DFT results

- Rb2Se(111) (Fm-3m)/Sc2O2S(0001) (P63/mmc) heterostructure: r2SCAN+rVV10 with HSE06 band edges valence band offset E_v(Rb2Se) − E_v(Sc2O2S) 2.35 eV, conduction band offset E_c(Rb2Se) − E_c(Sc2O2S) 1.73 eV
- MoO3(100) (Pnma)/NaInSe2(01-12) (R-3m) heterostructure: r2SCAN+rVV10 with HSE06 band edges valence band offset E_v(MoO3) − E_v(NaInSe2) -3.07 eV, conduction band offset E_c(MoO3) − E_c(NaInSe2) -1.65 eV